orthorhombic Ca5Ga2As6 (space group No. 55) | DFT (r2SCAN) | electron effective mass me* along the c direction 0.21 m0 | electron effective mass along [010] 0.27 m0 | electron effective mass along a 1.4 m0
wurtzite GaP (space group P63mc) | DFT (r2SCAN) | ab-plane effective electron mass 0.27 m0 | electron effective mass me* along the c direction 0.38 m0; vs measured: GaP (F-43m): electron mass = 0.25 m_e (n-type, cyclotron mass, B along [100], pulsed-field cyclotron resonance)
SrCrAtO6 (space group P312) | DFT (r2SCAN) | ab-plane effective electron mass 1.1 m0 | electron effective mass me* along the c direction 5.8 m0
tetragonal BaTi8O16 (space group No. 82) | r2SCAN+U | electron effective mass me* along the c direction 1.6 m0
triclinic C8H16N2O3 (space group No. 2) | r2SCAN+rVV10 | effective mass mn* for electrons 8° away from [10−1] 1.7 m0 | effective mass mn* for electrons 10° away from [101] 6.0 m0 | electron effective mass perpendicular to the ac plane 33 m0
monoclinic Na2CaPd2O6 (space group No. 12) | DFT (r2SCAN) | electron effective mass along [010] 1.9 m0 | electron effective mass along a direction 15° from [100] 2.0 m0 | effective mass of electrons at an angle of 15° to the normal of the ab plane 4.3 m0
C9H6N2OS2 (space group P-1) | r2SCAN+rVV10 | electron effective mass me* (2° off the b-axis) 1.2 m0 | effective mass of electrons at an angle of 2° to the normal of the (100) plane 7.2 m0 | effective mass of electrons at an angle of 2° to the normal of the ab plane 32 m0
triclinic (C8H14N2)Br2 (space group No. 2) | r2SCAN+rVV10 | electron effective mass along a direction 2° from [100] 1.0 m0 | electron effective mass perpendicular to the ab plane 9.5 m0 | electron effective mass me* (8° off the b-axis) 37 m0
orthorhombic RbSb(SO4)F2 (space group No. 33) | DFT (r2SCAN) | electron effective mass me* along the c direction 1.4 m0 | electron effective mass along [010] 10 m0 | electron effective mass along a 18 m0
orthorhombic KLiWO4·H2O (space group No. 61) | DFT (r2SCAN) | electron effective mass along [010] 6.6 m0 | electron effective mass me* along the c direction 11 m0 | electron effective mass along a 14 m0
tetragonal RbLiHgTe2 (space group No. 119) | r2SCAN+rVV10 | ab-plane effective electron mass 0.18 m0 | electron effective mass me* along the c direction 0.12 m0
monoclinic FeScF5 (space group No. 14) | r2SCAN+U | electron effective mass along a direction 7° from [100] 31 m0
CsPuF3 (space group C2/m) | DFT (r2SCAN) | effective mass of electrons at an angle of 11° to the normal of the (100) plane 28 m0 | electron effective mass along [010] 32 m0
orthorhombic NaAl(CN2)2 (space group No. 60) | DFT (r2SCAN) | electron effective mass along a 0.36 m0 | electron effective mass along [010] 0.71 m0 | electron effective mass me* along the c direction 5.5 m0
SrPa2Se6 (space group P-31m) | r2SCAN+rVV10 | ab-plane effective electron mass 9.0 m0 | electron effective mass me* along the c direction 18 m0
triclinic C15H18ClNO (space group No. 2) | r2SCAN+rVV10 | electron effective mass along a direction 7° from [100] 2.7 m0 | electron effective mass at 3° from the c axis 3.9 m0 | conduction-band effective mass 2° off the ac-plane normal 40 m0